Calculated properties

When Ge_P in ordered In0.75Al0.25P (space group No. 215) is calculated with the study of a defect (r2SCAN, against HSE06's band edges), the formation energy of the defect with the Fermi level at mid-gap, under growth conditions that favour it is 0.83 eV.